MgSO4 (1 1 0) surface (#141), slab thickness = 11.6 Å / r²SCAN / EA: 2.25 eV